DFT results

At the r2SCAN+U level, Cu3CdFeGaTa2O12 (space group P-1) shows a G-modulus of 99 GPa and an elastic modulus of 258 GPa.
At the r2SCAN meta-GGA level, IrLi2Si3 (space group P63/mmc) shows a G-modulus of 77 GPa and an elastic modulus of 192 GPa.
At the r2SCAN meta-GGA level, GeP4Si2 (space group I-42m) shows a G-modulus of 52 GPa and an elastic modulus of 123 GPa.
At the r2SCAN meta-GGA level, Ga4Ni3 (space group Ia-3d) shows a G-modulus of 77 GPa and an elastic modulus of 198 GPa.